DFT results

[HSEsol+SOC] hexagonal Ti₆Bi₂P (titanium bismuth phosphide) [P6̄2m], (101̄0) facet, 18.8 Å thick layer: electronic density of states near the Fermi level (within about 0.2 eV) = 0.530 states/eV per atom
[r2SCANh] monoclinic Rb₂Mn₃S₄ (rubidium manganese sulfide) [C2/m], neutral native Mn interstitial (Mnᵢ), calculated in a cell of 36 atoms (remark: not the ground state; doubtful): calculated max. energy gap near EF = 0.706 eV
[r2SCAN+SOC] cubic Ti₃Te (titanium telluride) [Pm3̄n], neutral Te vacancy (VTe), calculated in a cell of 32 atoms: electronic density of states near the Fermi level (within about 0.4 eV) = 1.308 states/eV per atom
[SevenNet-0+D3(BJ) (machine-learned potential)] monoclinic In₃GaSe₂S₂ [Pm]: ΔHf = -0.6 eV per atom
[MS-B86bl] Pb6Sn6S8TeSe3 [Cm] (remark: doubtful: it includes the strain energy of another functional's geometry): ΔHf = -0.3 eV per atom
[HSE06] trigonal VWTaC₃ (vanadium tungsten tantalum carbide) [P3m1], (112̄0) facet, 7.6 Å thick layer (remark: doubtful: it includes the strain energy of another functional's geometry): γ_surf = 2.9 J m⁻²
[vdW-DF-cx] KScSe2 [R-3m], neutral Se interstitial, 28-atom cell: calculated max. energy gap near EF = 1.571 eV, calculated energy gap between occupied and unoccupied states = 1.571 eV
[optB88-vdW] LiNbO3-type ZnSnO3 [R3c]: calculated max. energy gap near EF = 1.419 eV, calculated energy gap between occupied and unoccupied states = 1.419 eV [experiment: band gap 3.4 eV]
[HISS] hexagonal Zr₃RhGa₅ intermetallic [P6̄2m], (101̄0) facet, 5.7 Å thick layer: calculated band gap = 0.0 eV
[PBEsol+DMFT] hexagonal La₂Ni₂GeAs [P6̄m2], neutral Ge-on-As antisite defect (GeAs), calculated in a cell of 24 atoms: highest long-lived on-site d-electron moment in the paramagnetic (PM) phase = 0.097 μB, largest unscreened (instantaneous) d-shell local moment = 1.012 μB
[TASK] tetragonal Sc₅Pd₂Au intermetallic [I4/mcm], neutral Sc-on-Au antisite defect (ScAu), calculated in a cell of 32 atoms: electronic density of states near the Fermi level (within about 0.4 eV) = 0.871 states/eV per atom
[MACE-MPA-0 (machine-learned potential)] tetragonal CaMg₅Y₄ intermetallic [P4/mmm], neutral Y-on-Mg antisite defect (YMg) (site 1 of 3), pure-element reservoirs, 40-atom supercell: formation energy E_f = 0.7 eV
[HSE06] tetragonal IrGaAl₄ intermetallic [I4₁/amd], (010) facet, 4.2 Å thick layer: work function φ = 4.4 eV
[r²SCAN] triclinic CuNi₃V₄O₁₄ (copper nickel vanadium oxide) [P1]: compression modulus = 96 GPa
[r²SCAN] rhombohedral BaMg₂Ag₄Zn intermetallic [R3̄m], Pt atom occupying an Ag lattice site (PtAg) (13-fold site), 1-in-16 replacement: ΔE_sub = -1.2 eV
[r²SCAN] rhombohedral Zr₄P₃S [R3̄m], neutral P-on-S antisite defect (PS), pure-element reservoirs, 32-atom supercell: formation energy E_f = 0.3 eV
[BLYP] rhombohedral Ba₂LaTaO₆ (barium lanthanum tantalum oxide) [R3̄], Au atom occupying a Ta lattice site (AuTa), 1-in-4 replacement (remark: doubtful: it includes the strain energy of another functional's geometry): ΔE_sub = 11.2 eV
[PET-OMat-S (machine-learned potential)] tetragonal ZnSnSb₂ (zinc tin antimonide) [I4̄2d], Mg atom occupying a Zn lattice site (MgZn), 1-in-10 replacement: ΔE_sub = -0.2 eV
[MACE-MPA-0 (machine-learned potential)] monoclinic TaMo₁₀ intermetallic [C2/m], neutral Ta-on-Mo antisite defect (TaMo) (site 3 of 5), Ta-rich case, periodic cell with 33 atoms: formation energy E_f = -0.5 eV
[r²SCAN] tetragonal ordered Mg₀.₂Cd₀.₈O(001) [I4/mmm], 11.5 Å thick layer: ionization energy = 4.7 eV
[SevenNet-0 (machine-learned potential)] monoclinic Ca₂WO₅ (calcium tungsten oxide) [C2], (001) facet, 10.7 Å thick layer: γ_surf = 0.6 J m⁻²
[r²SCAN] Zn6SSe2Te3 [Cm], neutral S-on-Te antisite (site 2 of 3), 24-atom cell, from the pure elements: formation energy E_f = -0.8 eV
[WC] monoclinic Ta₆WC₇ (tantalum tungsten carbide) [C2/m] (remark: doubtful: it includes the strain energy of another functional's geometry): ΔHf = -0.6 eV per atom
[LDA] tetragonal Al₃P₂As [P4̄m2], neutral As-on-Al antisite defect (AsAl) (site 2 of 4), calculated in a cell of 48 atoms: calculated energy gap between occupied and unoccupied states = 0.000 eV
[PBEsol] cubic NaBaHgBi intermetallic [F4̄3m], (110) facet, 8.5 Å thick layer: electron affinity χ = 3.0 eV
[r²SCAN] tetragonal Fe₆CoGe (iron cobalt germanide) [P4/mmm]: a-axis length = 4.068 Å, cell length c = 5.736 Å
[HSE06] tetragonal ordered GaP₀.₇₅Sb₀.₂₅(100) [I4̄2m], 8.4 Å thick layer (remark: doubtful: the cells may differ in a second way, such as a distortion that only some of them made, so their differences needn't come from the stated change): ionization energy = 4.9 eV
[HISS] trigonal ordered Sc₀.₅In₀.₅N [P3m1]: calculated band gap = 2.8 eV
[PBEsol] trigonal Co₂Ni₇ intermetallic [P3̄1m], (112̄0) facet, 4.2 Å thick layer: magnetization M = 1.0 μB/atom
[PBEsol+DMFT] orthorhombic TaRu₃Co₂Al₄ intermetallic [Amm2], (010) facet, 4.2 Å thick layer: highest long-lived on-site d-electron moment in the paramagnetic (PM) phase = 0.971 μB, largest unscreened (instantaneous) d-shell local moment = 1.581 μB, quasiparticle mass enhancement = 2.114
[HSE06] tetragonal Sc₅Ag₄Al intermetallic [P4/mmm], (110) facet, 9.6 Å thick layer: work function φ = 3.7 eV
[HSE06] Pb7S5Se2 [P-1], neutral Pb vacancy (site 2 of 4), 28-atom cell, from the pure elements (remark: doubtful: it includes the strain energy of another functional's geometry): formation energy E_f = 2.7 eV